Calculated properties

## low-density amorphous InGaZnO4 (4.75 g/cm³), O atom (neighbours Zn at 1.98 Å (which has 4 O), In at 2.10 Å (4 O), Zn at 2.11 Å (4 O), In at 2.17 Å (5 O); 2.49 Å from the defect) at an O vacancy (charge +2; the missing O was bonded to 1 In, 1 Ga and 1 Zn; nearest metals Ga at 2.1 Å, In at 2.5 Å, Zn at 2.5 Å, In at 3.3 Å and Ga at 3.4 Å)
HSE06 on r²SCAN geometries results
remark: such values missed their lab check; a learned potential made the glass
quadrupole coupling C_Q of ¹⁷O: -2.74 MHz
field-gradient asymmetry η: 0.89

## methylated amorphous SiO2 with 2.8 Si-CH3/nm² and 1.4 OH/nm² (model of SiOCH), 1-hexene adsorbed, 1.45 nm² cell
r²SCAN+rVV10 results
remark: one patch of a glass that a learned potential made; the slab may have a lower form
shortest distance from the molecule's C to the surface's H: 2.20 Å
net Bader charge of the adsorbed molecule: 0.03 e